Simulation summary

With B2GP-PLYP-D3(BJ)//ωB97X-D3(BJ), we obtain for F-atom loss on electron ionization of gaseous CF2Cl (products: CFCl⁺ + F + 2 e⁻) (remark: not checked against measurements) a thermochemical threshold Eth(0 K) of 13.99 eV.

Calculations on the band of the Si-O stretch of OH bonded to Si (mixed with the motion of the slab's own bonds; one mode per cell) at the reacting site before the step O-H* + O-SiCl3* → (O)2SiCl2* + HCl (earlier: SiCl4 binds at O-H and loses Cl as HCl) on amorphous SiO2 with a surface OH density of 4.1 nm⁻² (1.5 nm² supercell) with DFT (PBEsol) (remark: not checked against measurements; one small patch, and a learned potential made the glass) yield an IR band intensity per simulation cell (electric field along the surface normal) of 8.8 km/mol.

With DFT (PBEsol), we obtain for the Σ3 (112)[1-10] symmetric tilt grain boundary in CsCl-type IrAl (remark: not checked against measurements) a specific grain boundary energy of 0.548 J m-2.

With CCSD(T)//ωB97X-D3(BJ), we obtain for the gas-phase dissociative electron attachment e⁻ + Ga(NMe3) → Ga⁻ + NMe3 (remark: not checked against measurements; an atom's spin-orbit lowering may be too small) a thermochemical threshold Eth(0 K) of 0.25 eV.